r2SCAN run on ordered Sc0.125Al0.875N (Cm), manganese replacing scandium (MnSc), ordered phase of the alloy finished: local magnetic moment on the Mn atom in charge state 0, within its PAW sphere = 3.53 μB, local magnetic moment on the Mn atom in charge state -1, within its PAW sphere = 4.25 μB